First-principles data

crystal, space group, system, theory, remark, result
In2AlAs3, I-4m2, "neutral V(Al), Al-rich", r2SCAN+rVV10, -, defect formation energy 4.3 eV
NaPbB5O9, P2_1/c, "Tl(Pb), in the growth limit that most favours this defect", r2SCAN with HSE06 band edges, -, formation energy with Fermi level at valence band top (charge +1) -0.53 eV; formation energy with Fermi level at valence band top (charge 0) 1.18 eV; formation energy with Fermi level at valence band top (charge -1) 3.13 eV
wurtz-stannite AgCd2GaSe4, Pmn2_1, "(0 1 0)-oriented surface, Se-terminated, with Ag beneath, from the bulk band edges", r2SCAN+rVV10, -, ionization potential 6.0 eV
Zn2SnSiN4, Pmn2_1, "V(Si), in equilibrium with the competing phases the host would decompose into", r2SCAN with HSE06 band edges, -, formation energy with Fermi level in mid gap 4.67 eV
CaBi2Ta2O9, Cmc2_1, Bi(Ta), r2SCAN with HSE06 band edges, -, transition level above valence band (0/-2) 2.22 eV; transition level below conduction band (0/-2) 2.03 eV
rhombohedral double perovskite Ba2BiSbO6, -, "(10-11)-oriented surface, terminated by half a layer of Bi, with O beneath", DFT (r2SCAN), -, empty surface states below conduction bottom 0.22 eV; tensile surface stress averaged over directions 1.0 N/m
Sc5Sn3, P63/mcm, "(10-10) surface, ending in Sn over Sc", DFT (r2SCAN), -, tensile surface stress averaged over directions 1.6 N/m
monoclinic HfO2, P2_1/c, F(O)-Sr(Hf) associate, hybrid DFT (HSE06), the host may rearrange around F_O–Sr_Hf(+2); a lower state of F_O–Sr_Hf(+2) may be missing; shallow levels aren't counted, highest stable charge 2 e
K2Y4Cu4Se9, C2/m, "(0 0 1)-oriented surface, Cu-terminated, with Se beneath", DFT (r2SCAN), -, outer atoms move out from slab middle (Cu) -0.74 Å
Ca2Pt3O8, R-3m, "Li on Ca's site, in equilibrium with the phases into which the crystal would decompose", r2SCAN with HSE06 band edges, further charges may be stable, formation energy with Fermi level at valence band top (charge -1) 2.20 eV
AgZn2InS4, I-42m, In vacancy, r2SCAN with HSE06 band edges, further charges may be stable, transition level above valence band (+2/+1) 0.42 eV; transition level below conduction band (+2/+1) 1.76 eV; transition level above valence band (+1/0) 0.84 eV; transition level below conduction band (+1/0) 1.33 eV; transition level above valence band (0/-1) 1.00 eV; transition level below conduction band (0/-1) 1.18 eV
CdSiAsP, I2_12_12_1, Ce(Cd), r2SCAN with HSE06 band edges, -, unpaired electrons (charge +1) 1
Na3AgO2, Ibam, "interstitial Na, in the growth that favours it most", r2SCAN with HSE06 band edges, -, formation energy with Fermi level at valence band top (charge +1) 0.86 eV; formation energy with Fermi level at valence band top (charge 0) 2.94 eV
2H-SiC, P63mc, "Al on C's site, in the growth that favours it most", r2SCAN with HSE06 band edges, -, formation energy with Fermi level in mid gap 7.60 eV
scheelite-type CaMoO4, -, Tb(Ca), hybrid DFT (HSE06), further charges may be stable; 4f levels left out, transition level above valence band (+1/0) 4.39 eV; transition level below conduction band (+1/0) 0.67 eV
Y2Mg3Ag2, C2/m, "(0 0 1)-oriented surface, Mg-terminated, with Y beneath", DFT (r2SCAN), -, tensile surface stress averaged over directions 1.0 N/m
beta-Ga2O3, C2/m, In on Ga's site next to N on O's site, hybrid DFT (HSE06), In_Ga–N_O(+5) can rearrange into a lower defect; the host may rearrange around In_Ga–N_O(+5); In_Ga–N_O(+5) may not be converged; In_Ga–N_O(+4) can rearrange into a lower defect; In_Ga–N_O(+4) has rearranged away from the named sites; In_Ga–N_O(+4) may not be converged; the host may rearrange around In_Ga–N_O(+4), transition level above valence band (+5/+4) 0.38 eV; transition level below conduction band (+5/+4) 3.80 eV
arsenopyrite-type RuSbTe, -, "(1 0 0)-oriented surface, Te-terminated, with Ru beneath, from the bulk band edges", DFT (r2SCAN), -, electron affinity 4.8 eV
Ba3Sn5, Cmcm, "(0 0 1)-oriented surface, terminated by half a layer of Ba, with Sn beneath", DFT (r2SCAN), -, work function 2.6 eV
Ta2V3Si, P6_3/mmc, "(10-10)-oriented surface, terminated by 2 Si, with 2 V beneath and, on the other side, terminated by 2 V, with Ta2V beneath", DFT (r2SCAN), -, mean surface energy 2.70 J/m²; mean tensile surface stress averaged over directions 2.3 N/m
(CoxFe1−x)2MnAl (x = 0.75), Fm-3m, disordered solid solution, DFT (r2SCAN), -, mean nearest neighbour distances (Co–Mn) 2.47 Å; mean nearest neighbour distances (Co–Al) 2.48 Å; mean nearest neighbour distances (Fe–Mn) 2.56 Å; mean nearest neighbour distances (Fe–Al) 2.55 Å
NiRuF6, R-3, "(0001)-oriented surface, terminated by half a layer of Ni, with 3 F beneath, from the bulk band edges", hybrid DFT (HSE06), -, ionization potential 9.9 eV
GaAl3O6, P-1, "Mg(Al), Wyck. 2i, x/a = 0.32, y/b = 0.08, z/c = 0.68", hybrid DFT (HSE06), further charges may be stable, zero phonon line (electron capture at charge 0) 5.11 eV; relaxation energy (electron capture at charge 0) 1.33 eV; mean phonon energy (electron capture at charge 0) 68 meV; lower bound on the Huang Rhys factor (electron capture at charge 0) 19.7; classical barrier to nonradiative capture (electron capture at charge 0) 2.68 eV; emission peak if radiative (electron capture at charge 0) 3.78 eV
monoclinic ZnSiO3 pyroxene, -, "(0 1 0)-oriented surface, terminated by Zn (out of ZnO2), with 2 O (out of ZnO2) and Zn beneath", DFT (r2SCAN), -, tensile surface stress averaged over directions 1.5 N/m